Simulation summary

According to PBEsol, the (11-20) surface of InGaP2 in P3m1 (6.1 Å film) has an electron affinity χ of 4.39 eV. According to LDA, a 2D form of WSeS (tungsten sulfide selenide) in #12 (1 ML) has an electron affinity χ of 3.94 eV.